First-principles data

La2 N1 O2 P1 Pd2 (space group P4mm) by PBEsol -> mean atomic volume 16.5 Å³/atom